{"compound": "reaction Ru(cymene)(tmm)(g) + 28/3 HCHO(g) → Ru(s) + 7 C2H2(g) + 28/3 CO(g) + 37/3 H2(g)", "system": "cymene: p-cymene, tmm: trimethylenemethane", "method": "RPBE//rev-vdW-DF2", "remark": "this method missed its lab check, putting depositions too far uphill", "ΔE_elec of reaction [eV]": 18.63, "free energy of reaction, ΔG_r, at 200 °C and a partial pressure of 1 bar for each gas [eV]": 3.50, "free energy of reaction, ΔG_r, at 300 °C and a partial pressure of 1 bar for each gas [eV]": 0.95, "free energy of reaction, ΔG_r, at 400 °C and a partial pressure of 1 bar for each gas [eV]": -1.64}
{"compound": "the reaction Mo(CH2CHCHCH2)3(g) + 6 HCHO(g) → Mo(s) + 6 C2H2(g) + 6 CO(g) + 9 H2(g)", "method": "rev-vdW-DF2", "remark": "this method missed its lab check, putting depositions too far uphill", "ΔE_elec of reaction [eV]": 15.59, "free energy of reaction, ΔG_r, at 200 °C and a partial pressure of 1 bar for each gas [eV]": 3.90, "free energy of reaction, ΔG_r, at 300 °C and a partial pressure of 1 bar for each gas [eV]": 1.90, "free energy of reaction, ΔG_r, at 400 °C and a partial pressure of 1 bar for each gas [eV]": -0.12}
{"compound": "reaction Rh(EtCp)(chd)(g) + 13 O2(g) → Rh(s) + 13 CO2(g) + 17/2 H2(g)", "system": "chd: 1,3-cyclohexadiene", "method": "RPBE//rev-vdW-DF2", "remark": "this method missed its lab check, putting depositions too far uphill", "ΔE_elec of reaction [eV]": -50.59, "free energy of reaction, ΔG_r, at 200 °C and a partial pressure of 1 bar for each gas [eV]": -55.84, "free energy of reaction, ΔG_r, at 300 °C and a partial pressure of 1 bar for each gas [eV]": -56.68, "free energy of reaction, ΔG_r, at 400 °C and a partial pressure of 1 bar for each gas [eV]": -57.56}